Calculated properties

Within CHGNet 0.3.0 (machine-learned potential), ordered Ge0.5Si0.5 [Fm-3m] is found to have an incompressibility of 98 GPa.

Within MACE-MPA-0 (machine-learned potential), HgCdBa2Se4 [Pmn21] is found to have an incompressibility of 32 GPa.

As measured, Ta (Im-3m) has a bulk modulus of 193 GPa. Ta (tantalum) [Im-3m] was studied in optB86b-vdW, where its incompressibility equals 204 GPa.

Within DFT (PBEsol), Cd3Hg3Zn2Se8 [Cmm2] is found to have an incompressibility of 55 GPa.

Cd3Ta [Pm-3m] was studied in r2SCAN meta-GGA, where its incompressibility equals 113 GPa.

Within DFT (PBEsol), ordered Cs0.5Na0.5Cl [Cmcm] is found to have an incompressibility of 19 GPa.

Within DFT (PBE), In5P4As [R3m] is found to have an incompressibility of 57 GPa.

YIrC2 [Amm2] was studied in PET-OMat-S (machine-learned potential), where its incompressibility equals 170 GPa.

Within PET-OMat-S (machine-learned potential), Pt6FeMn [P4/mmm] is found to have an incompressibility of 194 GPa.

Fe2TaTi [Fm-3m] was studied in SevenNet-l3i5 (machine-learned potential), where its incompressibility equals 204 GPa.

Within PET-OMat-S (machine-learned potential), SnPbSe2 [R-3m] (lattice fixed to that of PbSnS2) is found to have an incompressibility of 76 GPa.

Within DFT (PBEsol), ordered In0.5Ga0.5N [P3m1] is found to have an incompressibility of 154 GPa.

Within DFT (PBE), TaBaO3 [Pm-3m] is found to have an incompressibility of 178 GPa.

Within DFT-LDA, L12 NbZn3 [Pm-3m] is found to have an incompressibility of 161 GPa.

CuAu-ordered Ga0.5Al0.5N [P-4m2] was studied in PBE+D3(BJ), where its incompressibility equals 188 GPa.

Experiment gives GaP (cubic, F-43m) a bulk modulus of 89 GPa. Within DFT-LDA, wurtzite GaP [P63mc] is found to have an incompressibility of 92 GPa.

Within PET-OMat-S (machine-learned potential), Mn4WVCr2 [R-3m] is found to have an incompressibility of 219 GPa.

Within MACE-MPA-0 (machine-learned potential), AlGa2InO6 [R3] is found to have an incompressibility of 186 GPa.

Ag2Se (silver selenide) [I4/mmm] was studied in SevenNet-0 (machine-learned potential) (remark: doubtful), where its incompressibility equals 54 GPa.

Al4TeSe2S [P3] was studied in MACE-MPA-0+D3(BJ) (machine-learned potential), where its incompressibility equals 33 GPa.

Within PET-OMAD-S (machine-learned potential), B7N6P [I-4m2] is found to have an incompressibility of 318 GPa.

Within PET-OMAD-S (machine-learned potential), ordered Ta0.5Nb0.5P [Cm] is found to have an incompressibility of 189 GPa.

Within PET-MAD-S 1.6 (machine-learned potential), TlKAs2F12 [P-1] is found to have an incompressibility of 20 GPa.

GaV4Te8 [F-43m] was studied in SevenNet-0 (machine-learned potential), where its incompressibility equals 14 GPa.